Simulation summary

Compound; Space group; Case; measured; Functional; Remark; Result
a Ga dangling bond (backed by two As and one O) near the interface of Al2O3 on cation-terminated In0.5Ga0.5As(001); -; 0.5 Å into the In0.5Ga0.5As from interface 2, the lower cation-terminated (001) face of In0.5Ga0.5As against Al2O3, total charge 0, reaction: Ga-H + NH3 → Ga-NH2 + H2; -; r²SCAN; "one path at one site in one model; not checked against measurements"; "Ea,fwd 1.43 eV; energy of the transition state relative to the final state 1.21 eV; reaction energy (negative = exothermic) 0.22 eV"
N5Ta4; I4/m; -; a = 6.84, c = 4.241 Å (tetragonal); r²SCAN; -; "a-axis lattice constant 6.871 Å; cell length c 4.273 Å"
amorphous In-Zn oxide (In:Zn = 1:5); -; "O atom (bonded to 1 In and 2 Zn; 3.75 Å from the defect) at an O vacancy (charge 0; the missing O was bonded to 4 Zn; nearest metals Zn at 1.7 Å, Zn at 1.7 Å, Zn at 1.8 Å, Zn at 2.4 Å and Zn at 3.2 Å)"; -; HSE06 on r2SCAN geometries; "such values missed their lab check; a learned potential made the glass"; ¹⁷O NMR quadrupolar coupling parameter C_Q -4.19 MHz
Si4O5N2/Si(001) interface; -; "O atom (bonded to 2 Si at 1.60 to 1.72 Å with an angle of 149°; 2.4 Å from the defect's centre; 0.2 Å into the Si from the interface) at interstitial H (charge -1; 0.1 Å into the amorphous Si4O5N2 from the interface) in a stack"; -; PBEsol ΔSCF on HSE06 geometries; "atoms' shifts narrowly missed their lab check; one small model of the interface; includes this model's interface dipole"; "O 1s binding energy shift relative to the average inside the defect-free amorphous Si4O5N2 -1.44 eV; O 1s ΔBE (initial-state part, ref. mean BE inside a-Si4O5N2 without the defect) -0.45 eV; core-hole screening part of the oxygen 1s XPS peak shift from the mean position inside the defect-free amorphous Si4O5N2 layer -0.99 eV"